Task: estimate the r2SCAN+rVV10 result for cubic BaHfPb2O6 (space group F-43m, cubic).
Answer: CBM effective mass 0.37 m₀

Task: estimate the MACE-MPA-0 (machine-learned potential) result for tetragonal Ta4RhSn (space group I422, tetragonal) (remark: without LO-TO splitting).
Answer: highest Γ-point phonon frequency 284 1/cm

Task: estimate the MACE-MPA-0 (machine-learned potential) result for monoclinic Mg2Co10As3P (space group C2, monoclinic).
Answer: compression modulus 131 GPa

Task: estimate the MACE-MPA-0 (machine-learned potential) result for Ba2TlSbO6 (space group P4/mmm).
Answer: lowest Γ-point phonon frequency excluding acoustic modes (imaginary reported as negative) -40.37 1/cm